First-principles data

HfSe4Zr in P-3m1, +1.2% shear strain between [1-100] and [11-20] | PBE+D3(BJ) | strain energy E_s: 0.515 meV atom⁻¹ | shear stress τ: 0.565 GPa
SSe3TaW in Pm, +1.5% uniaxial strain along [100] | PBE+D3(BJ) | atomic volume: 20.2 Å3/atom